First-principles data

bare β-Si3N4(0001), C atom (bonded to H and 2 C, and to N of the surface) of intact adsorbed pyridine, coverage 0.67 per nm²
functional: r2SCAN+rVV10
remark: the surface is metastable, as it has a lower form
carbon–hydrogen bond length: 1.09 Å
min. C-C bond distance: 1.56 Å
longest C–C bond length: 1.57 Å
C–N bond length to the surface: 1.53 Å
vertical offset Δz from the highest non-H atom of the pre-adsorption surface: 1.0 Å

clean Si-Co-Si trilayer-terminated CoSi₂(111), surface Co atom (bonded to 7 Si, and to Si of the adsorbate; 0.5 Å below the adsorbate-free surface's top heavy atom) beside reacted SiH3Cl (split into SiH3 (on Co and Si) and Cl (on Co and Si)), adsorbate coverage of 0.91 per nm²
functional: r2SCAN ΔSCF on r2SCAN+rVV10 geometries
remark: its lab check passed, but had no case like this; its calibration, in a metal, may not carry over; other products may be lower
Co 2p3/2 XPS peak position on a Fermi-referenced binding-energy scale calibrated with one measured line: 778.86 eV

the gas-phase dissociation InMe2(StBu) → InMe2 + StBu
functional: ωB97M-V//ωB97X-D3(BJ)
remark: not checked against measurements
bond dissociation energy (BDE) at 0 K: 3.22 eV

a-InGaZnO₄ obtained at a quenching rate of 270 K ps⁻¹, Zn atom (bonded to 4 O at 1.86 to 2.04 Å), sample 4, generated by quenching, no defect introduced
functional: r²SCAN
remark: such values missed their lab check; a learned potential made the glass
C_Q(⁶⁷Zn): -23.7 MHz
quadrupole asymmetry parameter η: 0.89

cubic SrTiO3 in Pm-3m, Nb on Ti's site
functional: HSE06 + a hydrogenic model with r2SCAN's band mass
remark: less sure for a partly filled d or f shell; the host's gap is unsure; this method missed its lab check
(1+/0) CTL above the VBM: 3.33 eV
(1+/0) CTL below the CBM: 0.00 eV

Cu₂Al₃ in P-3m1, vacant Cu site
functional: r2SCAN + dilute-defect thermodynamics
remark: this method missed its lab check on diffusion in compounds
apparent activation energy of defect formation at 300 °C in the perfectly stoichiometric compound: 0.28 eV
apparent activation energy of defect formation at 300 °C for a 0.2 at.% Al excess: 0.13 eV
apparent activation energy of defect formation at 300 °C for a 0.2 at.% Cu excess: 0.37 eV

La₃ZrSb₅ in P6₃/mcm, cell and coordinates from the r²SCAN meta-GGA
functional: HSE
remark: without dispersion, so weakly bound layers or chains may lie too far apart
ballistic-limit conductance per cross-sectional area, current crossing the (0001) plane: 0.298 ×10¹⁵ S/m²
ballistic-limit conductance per cross-sectional area, current crossing the (10-10) plane: 0.142 ×10¹⁵ S/m²
ballistic-limit conductance per cross-sectional area, current crossing the (11-20) plane: 0.144 ×10¹⁵ S/m²
ballistic-limit conductance per cross-sectional area, current crossing the (10-11) plane: 0.267 ×10¹⁵ S/m²

gas-phase dissociative ionization e⁻ + GeF4(NMe3) → GeF4⁺ + NMe3 + 2 e⁻
functional: r2SCAN-D4//ωB97X-D3(BJ)
remark: not checked against measurements
minimum energy thermochemically required for the reaction at 0 K: 15.33 eV

organosilicate glass (SiCOH) with 25% of the bridging O atoms replaced by CH₂ (Si₃₂C₁₆O₄₈H₃₂ supercell), one HF molecule
functional: transition-state theory on r2SCAN on r2SCAN+rVV10 geometries
remark: not checked against measurements; the glass is a bond-switching model; may hold only below about 10^2 Pa; uncertain by an order of magnitude or more; a real film may be far more permeable
dilute-gas permeability at 25 °C (log10 of the value in mol/(m s Pa), median of 5 cells): -14.7

samarium-doped Hf₀.₅Zr₀.₅O₂, antipolar orthorhombic phase (Pbca), 18.8% of cation sites doped, 4.69% of oxygen sites vacant as compensation, zero pressure, one Hf₁₃Zr₁₃Sm₆O₆₁ SQS
functional: r2SCAN+rVV10
remark: not checked against measurements; the antipolar phase is strongly distorted; 4f levels left out
calculated E_g (counting any defect levels): 4.2 eV

the gas-phase dissociation RuFCl2⁺ → RuCl2⁺ + F
functional: ωB97M-V//ωB97X-D3(BJ)
remark: not checked against measurements; a ground state's spin is unsure
D(0 K): 3.01 eV

substitutional Cl impurity at a lattice site 2.1 Å beneath the (0001) surface of Ru
functional: r2SCAN+rVV10 on rescaled rev-vdW-DF2 geometries
remark: the same calculation in rev-vdW-DF2 missed its lab check on pure metals
Cl_Ru defect formation energy with chemical potentials fixed by gas-phase HCl minus ½ H₂ for Cl and the elemental solid for Ru: 4.56 eV
segregation energy ΔE_seg referenced to a like site 4.2 Å beneath the surface (negative values favour this site): 0.03 eV